Calculated properties

compound  system  functional  remark  median over 5 cells of the minimum solution energy (relative to the free gas, negative if bound) [eV]
hydrogenated amorphous SiC with 42 atomic percent hydrogen (simulated as Si$_{40}$C$_{44}$H$_{60}$)  one Kr atom  PBE0-D3(BJ) on r2SCAN+rVV10 geometries  not checked against measurements; the glass is a bond-switching model  0.14